r2SCAN predicts that LiUO2(BO3) (space group P21/c, monoclinic) has a stiffness matrix element C46 of -0.5 GPa.
r2SCAN gives CaCoN3 (space group C2/m, monoclinic) a stiffness matrix element C11 of 120 GPa, a stiffness matrix element C12 of 29.1 GPa, a stiffness matrix element C13 of 30.5 GPa, a stiffness matrix element C22 of 69.7 GPa, a stiffness matrix element C23 of 43.4 GPa and a stiffness matrix element C33 of 204 GPa.
r2SCAN predicts that Zr5Mn4Au (space group P4/mmm) has a stiffness matrix element C11 of 154 GPa, a stiffness matrix element C12 of 39.3 GPa, a stiffness matrix element C13 of 79.0 GPa, a stiffness matrix element C33 of 115 GPa, a stiffness matrix element C44 of 64.3 GPa and a stiffness matrix element C66 of 33.9 GPa.
r²SCAN+rVV10 gives C12H24N10O8Zn (space group P-1, triclinic) a stiffness matrix element C24 of 1.6 GPa, a stiffness matrix element C25 of 2.3 GPa, a stiffness matrix element C26 of 1.7 GPa, a stiffness matrix element C34 of 2.4 GPa, a stiffness matrix element C35 of 1.6 GPa and a stiffness matrix element C36 of 4.6 GPa.